Computed values

| Crystal | Symmetry | Case | Functional | Remark | Result |
|---|---|---|---|---|---|
| NaTaO3 (001)–Mo (110) interface | - | - | r2SCAN+rVV10 | - | interface distance d_int 1.40 angstrom |
| BaTe (100) [Fm-3m]/Ba2ZnBi2 (010) [Ibam] heterojunction | - | - | r2SCAN+rVV10 with HSE06 band edges | - | valence-band edge of BaTe above that of Ba2ZnBi2 -1.85 eV; conduction-band edge of BaTe above that of Ba2ZnBi2 0.158 eV |
| Si (100) contacted by WGe2 | - | - | r2SCAN with HSE06 band edges | - | n-type Schottky barrier 0.526 eV; p-type Schottky barrier 0.593 eV |
| Li (110) [Im-3m] on a MnBi (10-10) [P63/mmc] substrate | - | - | r2SCAN+rVV10 | - | interfacial work of separation 1.67 J/m^2; shortest distance across the interface 2.83 angstrom; contact potential difference -1.16 eV |
| P63/mmc TlInS2(10-10) on I-42m Cu2WS4(001) | - | - | r2SCAN+rVV10 | - | interfacial work of separation 0.200 J/m^2; shortest distance across the interface 3.16 angstrom; interface dipole barrier -0.208 eV |
| AuSn (10-10) [P63/mmc] on an InSe (0001) [R3m] substrate | - | - | r2SCAN+rVV10 | - | shortest distance across the interface 2.97 angstrom; interface dipole barrier -0.0268 eV |
| NiMnSb (111) [F-43m] on a Ni (111) [Fm-3m] substrate | - | - | r2SCAN+rVV10 | - | interfacial work of separation 3.57 J/m^2; shortest distance across the interface 2.42 angstrom; contact potential difference -1.62 eV |
| Cu (100) [Fm-3m] on a CaMg2Sb2 (0001) [P-3m1] substrate, fit 3 | - | - | r2SCAN+rVV10 | this method failed a lab check: work of separation | interfacial work of separation 1.42 J/m^2 |
| tetragonal VSbO4 (vanadium antimonate) | I41md, tetragonal | double counting: following, kelvin: 600 | r2SCAN+DMFT at 600 K | - | magnetic-ion contribution to the states at the poorer edge of the DMFT gap (0 if there is no gap or a wide band sets it) 71 % |
| Pd (100) [Fm-3m] on a Pt (100) [Fm-3m] substrate, fit 3 | - | - | r2SCAN+rVV10 | - | interfacial work of separation 4.67 J/m^2; shortest distance across the interface 2.75 angstrom; contact potential difference -0.684 eV |
| PbI2/GeH vdW heterojunction | - | - | r2SCAN+rVV10 | - | interlayer binding energy per unit area 6.59 meV/Å²; vertical distance between the layers 2.86 angstrom; interfacial dipole step ΔV -0.0324 eV |
| ScPdSb (110) [F-43m] with a LaCd (110) [Pm-3m] overlayer | - | - | r2SCAN+rVV10 with HSE06 band edges | this method failed a lab check: a barrier's change between two metals on one substrate | n-type Schottky barrier 0.428 eV; p-type Schottky barrier -0.0284 eV |
| NdSe (100) [Fm-3m] on a PbZrO3 (001) [Pbam] substrate | - | - | r2SCAN+rVV10 | - | shortest distance across the interface 2.40 angstrom; interface dipole barrier 0.405 eV |
| Ba2ZnO3 (001) [C2/c] on a La2Si2O7 (001) [P21/c] substrate | - | - | r2SCAN+rVV10 | - | interfacial work of separation 1.08 J/m^2; shortest distance across the interface 2.12 angstrom; interface dipole barrier -0.821 eV |
| SrY2O4 (001) [Pnma] on a Ca2SnO4 (101) [Pbam] substrate | - | - | r2SCAN+rVV10 | - | interfacial work of separation 1.62 J/m^2; shortest distance across the interface 2.19 angstrom; interface dipole barrier 0.923 eV |
| CaF2 (111)–Pb (111) interface | - | - | r2SCAN+rVV10 with HSE06 band edges | - | n-type Schottky barrier 3.66 eV |